First-principles data

Crystal; Symmetry; System; Method; Remark; Highest optical phonon frequency at Γ [cm⁻¹]
tetragonal Ga2AsBi; P-4m2, #115; -2.25% biaxial strain in the (110) plane; PBE+D3(BJ); without LO-TO splitting; 240